Calculations on the neutral fluorine vacancy (V(F)) in monoclinic SrNbF7 (P2_1/m) (Wyckoff position 2e at (0.17, 0.25, 0.95), F-rich limit) with DFT (r2SCAN) yield a formation energy of 4.66 eV.

With DFT (r2SCAN), we obtain for a configurationally random alloy of (Ba0.25Sr0.75)2In2O5 (Ima2) a volume of 16.0 Å³/atom.

With r2SCAN+rVV10 with HSE06 band edges, we obtain for bromine at the selenium position (Br(Se)) in triclinic Rb4Th2(P2Se6)3 (P-1) (Wyckoff position 2i (0.27, 0.03, 0.98)) a ZPL (h⁺ capture at q = 0) of 1.23 eV, a relaxation energy E_rel (hole capture, initial charge 0) of 0.76 eV, a ⟨ħω⟩ (h⁺ capture, initial q = 0) of 14 meV, a lower limit of the Huang-Rhys parameter for hole capture at q = 0 of 54.8, a ΔE_b (classical, nonradiative hole capture, q = 0) of 0.07 eV and a PL peak position for radiative hole capture by the 0 charge state of 0.48 eV.

With hybrid DFT (HSE06), we obtain for the (041) surface of Ba4InIrO8 (Cmmm) (ending in BaO over 2 O, from the bulk band edges) an electron affinity χ of 2.37 eV.